PET-OMat-S (machine-learned potential) gives Ta2Co2Al in P4/mbm a compression modulus of 190 GPa.

r2SCAN predicts that Hf1 Se6 Zr5 in P-62m, #189 has a compression modulus of 104 GPa.

MACE-MPA-0 (machine-learned potential) gives Cs1 Dy1 Se2 in R-3m, #166 a compression modulus of 34 GPa.

PET-OMat-S (machine-learned potential) gives NbAlCo2 in Amm2 a compression modulus of 173 GPa.

PET-OMAD-S (machine-learned potential) predicts that Au1 Br6 Cu1 in P3, #143 has a compression modulus of 23 GPa.

SevenNet-0 (machine-learned potential) predicts that Ga7 Pd2 Sc1 in I4/mmm, #139 has a compression modulus of 82 GPa.

r2SCAN gives C1 Nb1 in P-6m2, #187 a compression modulus of 279 GPa. Measurements on C1 Nb1 (NaCl type, Fm-3m) find a bulk modulus of 311 GPa.

r2SCAN gives Pd1 Sc2 Ti1 in P4/mmm, #123 (at the lattice parameters of Sc<sub>2</sub>ZrPd) a compression modulus of 67 GPa.

PBEsol predicts that Au1 Ta1 in Cmme, #67 has a compression modulus of 200 GPa.

PET-OMat-S (machine-learned potential) predicts that Ge2Si7C in R3m has a compression modulus of 86 GPa.

vdW-DF2 gives Nb1 Pt2 in Immm, #71 a compression modulus of 190 GPa.

r2SCAN predicts that As2 Cs1 H1 Mo1 O9 in P2<sub>1</sub>/c, #14 has a compression modulus of 20 GPa.

PET-OMAD-S+D3(BJ) (machine-learned potential) gives Br4 Ga1 Hg1 in P-1, #2 a compression modulus of 15 GPa.

HSE06 gives C1 S1 V2 in P6<sub>3</sub>/mmc, #194 a compression modulus of 215 GPa.

PBEsol gives Al1 Nb3 Ru4 in R-3m, #166 (at the lattice parameters of Nb<sub>3</sub>Ru<sub>4</sub>In) a compression modulus of 205 GPa.

PBEsol gives Ag2 Co5 Cu1 in Cmmm, #65 a compression modulus of 185 GPa.